We ran transition-state theory on optB88-vdW//r2SCAN+rVV10 (no better than guessing on published processes) on the initial uptake of MoCl5 after the inhibitor bis(dimethylamino)dimethylsilane (100 Pa; a full layer wherever it stays) on bare Mo(110) versus methylated amorphous SiO2 (a model of SiOCH), with 2.8 Si-CH3 and 1.4 OH per nm² (precursor at 10 Pa) (remark: r2SCAN+rVV10 missed its lab check on sticking probabilities; first steps on ideal surfaces, not a film's selectivity; one patch of a glass that a learned potential made; the slab may have a lower form; this approach missed its lab check on selectivity; uptake on Mo(110) is rough) and found that its log10 of the uptake rate on Mo(110) over that on SiOCH (250 °C) is 17.7, its log10 of the uptake rate on Mo(110) over that on SiOCH (400 °C) is 14.9 and its log10 of the uptake rate on Mo(110) over that on SiOCH (550 °C) is 13.0.